Calculations on SiH3SiH2 on Ru(0001) in the presence of preadsorbed acac (1.9 ligands/nm²) (1.59 nm² cell, acac: acetylacetonate) with r2SCAN+rVV10//rev-vdW-DF2 (remark: the same calculation in rev-vdW-DF2 missed its lab check on clean surfaces; an adsorbate has partly split; an adsorbed state may be short-lived; the clean surface's cell may differ in width) yield a coverage-induced change in adsorption energy from the clean surface (positive if weaker) of 0.45 eV.